Computed values

Q: What does HSE06 give for the complex formed by N incorporated on the O sublattice and S incorporated on the O sublattice in zinc(II) oxide (charge 0, spin 1/2, about Cs symmetry, nucleus: Zn with 3 O at 1.96 to 1.99 Å and 1 N at 1.97 Å, 1.97 Å from the atom with the most spin, mean of 2 alike) (remark: the isotropic part lacks core polarization)?
A: The isotropic ⁶⁷Zn hyperfine coupling a is -4.82 MHz and the axial ⁶⁷Zn hyperfine coupling b (A∥ = a + 2b) is 4.46 MHz.

Task: estimate the HSE06 result for the complex formed by Ca incorporated on the Al sublattice and Zn incorporated on the Al sublattice in aluminum nitride (charge +1, spin 3/2, about Cs symmetry, nucleus: Zn with 4 N at 1.97 to 2.07 Å, part of the defect, 3.96 Å from the atom with the most spin) (remark: a state with opposed spins is lower; the ground state is unsure; the isotropic part lacks core polarization).
Answer: isotropic ⁶⁷Zn hyperfine coupling a -13.1 MHz and axial ⁶⁷Zn hyperfine coupling b (A∥ = a + 2b) 2.10 MHz